Calculated properties

ωB97M-V/SMD//B3LYP-D4 gives the fourth intermediate in the aqueous oxidation of the Ge-Sn bond of GeF3-SnH3 (a cluster model of GeSn) by HO2⁻ (3 further explicit waters, etchant at 1 mol/L, multistep oxidation; at this point: with the bond broken and nothing in its place) an intrinsic atomic orbital charge on the central Ge of 0.99 e and an intrinsic atomic orbital charge on the leaving Sn of 1.05 e.